Calculated properties

Within r²SCAN+rVV10, Pt17PdS36 in P2/m is found to have an average volume per atom of 18.6 A^3/atom.

TaSrO3 in I4/mcm was studied in r2SCAN meta-GGA, where its shear elastic modulus equals 81 GPa and its Young's modulus E equals 214 GPa.

Within r²SCAN+U, delafossite CoCuO2 is found to have a shear elastic modulus of 79 GPa and a Young's modulus E of 210 GPa.

the As4S4(11-1) surface in C2/c was studied in r²SCAN+rVV10, where its surface energy equals 0.16 J/m2.

A tellurium-site vacancy in In2MgLi4SiTe4Se4 in P-42m was studied in the study of a defect in DD-RSH-CAM (with r²SCAN+rVV10's lattice and size correction), where its depth of the defect donor level below the conduction band edge (DD-RSH-CAM functional) equals 1.47 eV and its DD-RSH-CAM depth of the defect's deepest level from the nearer band edge equals 0.61 eV.

Al6IrNi6Si2 in R-3m was studied in r2SCAN meta-GGA, where its density ρ equals 6.82 g/cm³, its decomposition energy (negative if stable) equals 40 meV per atom, its E_coh equals 5.03 eV per atom and its D(E_F) equals 0.35 per eV per atom.

Ti2Nb2Sb2N3 in P-3m1 was studied in r2SCAN meta-GGA, where its density ρ equals 6.95 g/cm³, its decomposition energy (negative if stable) equals 164 meV per atom, its E_coh equals 5.73 eV per atom and its D(E_F) equals 0.41 per eV per atom.

InScTe2 in R-3m (compare: mixture) was studied in LDA against the same mixture relaxed again, where its LDA energy relative to the mixture of competing phases equals 9 meV per atom.

Within r²SCAN+U, Fe3B2O6 in Pnnm is found to have a shear elastic modulus of 54 GPa and a Young's modulus E of 144 GPa.

Within r²SCAN+rVV10, the Pt2Rh(012) surface in Immm is found to have a surface energy of 2.42 J/m2.

Li4Ho3ScTe8 in P3m1 was studied in HSE06 hybrid DFT (remark: 4f levels left out), where its theoretical E_g equals 1.78 eV.

RhBi3Y12Se8 in C2/m was studied in r2SCAN meta-GGA, where its ΔE_f equals -1.70 eV per atom.